{"formula": "Al2Sr3As4", "sg": "C2/c", "case": "Ni_Al center, 1/8 substitution", "xc": "r²SCAN", "total magnetization of the cell [μ_B]": 1, "maximum atom-resolved spin moment [μ_B]": 0.863}
{"formula": "NaLiCO3", "sg": "P63/mmc", "xc": "GGA-PBEsol", "remark": "doubtful: the cell and its end members may not have kept one structure", "alloy formation enthalpy from the P63/mmc parent compounds Na2CO3 and Li2CO3 [meV/atom]": 72.22}